First-principles data

- LaYO3 [P3m1], +1.2% biaxial strain in the (0001) plane: PBE (remark: without LO-TO splitting) highest Γ-point phonon frequency 480 1/cm
- hexagonal rhenium oxide (ReO$_{3}$) [P6$_{3}$22], (0001) in-plane biaxial strain of +3%, no out-of-plane cell relaxation: PBE (remark: without LO-TO splitting) highest Γ-point phonon frequency 822 1/cm
- epsilon-Fe, (10-10) biaxial strain, ε = +0.75%: SevenNet-0 (machine-learned potential) (remark: without LO-TO splitting) highest Γ-point phonon frequency 190 1/cm
- trigonal yttrium lanthanum aluminum oxide (YLaAl$_{2}$O$_{6}$) [P-3m1]: r2SCAN (remark: without LO-TO splitting) highest Γ-point phonon frequency 900 1/cm